Computed values

compound & space group & method & remark & formation energy referenced to the R3m phases of Tl4C2TeSe and Tl4C2TeS [meV per atom] \\
\hline
Tl8C4Te2SeS & R3m & r²SCAN+D3(BJ)+SOC & doubtful: it includes the strain energy of another functional's geometry & 0.231 \\